Computed values

At the r2SCAN+rVV10 level, a surface Co atom (bonded to 9 Co, and to Cl of the adsorbate; 0.1 Å above the adsorbate-free surface's top heavy atom; one of 3 alike) beside reacted SiMe3Cl (split into C2H6Si (on Co), CH3 (on Co) and Cl (on Co)) on adsorbate-free Co (0001) facet (surface concentration Γ = 1.19 nm⁻²) (remark: other products may be lower) shows a length of the shortest cobalt–cobalt bond of 2.41 Å, a length of the longest cobalt–cobalt bond of 2.56 Å and a length of the Co-Cl bond to the adsorbed species of 2.33 Å.